When K3Au5Pb [Imma] (r2SCAN structure, axes a < c < b) is calculated with r²SCAN, the (ρ₀λ)_a, constant mean free path is 25.5 ×10⁻¹⁶ Ω m², the ρ₀λ product along b (constant mean free path approximation) is 85.5 ×10⁻¹⁶ Ω m², the ρλ along the c axis at constant λ is 59.6 ×10⁻¹⁶ Ω m² and the resistivity × mean free path (constant MFP, based on direction-averaged conductivity) is 44.3 ×10⁻¹⁶ Ω m².
We ran LAK on NaHg [Cmcm] (r2SCAN structure, axes c < a < b) and found that its (ρ₀λ)_a, constant mean free path is 15.9 ×10⁻¹⁶ Ω m², its ρ₀λ product along b (constant mean free path approximation) is 33.0 ×10⁻¹⁶ Ω m², its ρλ along the c axis at constant λ is 13.7 ×10⁻¹⁶ Ω m² and its resistivity × mean free path (constant MFP, based on direction-averaged conductivity) is 18.1 ×10⁻¹⁶ Ω m².
We ran LAK on ZrGe2 [Cmcm, #63] (r2SCAN-relaxed structure, c < a < b) and found that its (ρ₀λ)_a, constant mean free path is 20.6 ×10⁻¹⁶ Ω m², its ρ₀λ product along b (constant mean free path approximation) is 55.3 ×10⁻¹⁶ Ω m², its ρλ along the c axis at constant λ is 18.2 ×10⁻¹⁶ Ω m² and its resistivity × mean free path (constant MFP, based on direction-averaged conductivity) is 24.7 ×10⁻¹⁶ Ω m².
We ran LAK on CuLi2P [P63/mmc, #194] (r2SCAN-optimized geometry) and found that its (ρ₀λ)_a, constant mean free path is 42.3 ×10⁻¹⁶ Ω m², its ρλ along the c axis at constant λ is 141 ×10⁻¹⁶ Ω m² and its resistivity × mean free path (constant MFP, based on direction-averaged conductivity) is 55.2 ×10⁻¹⁶ Ω m².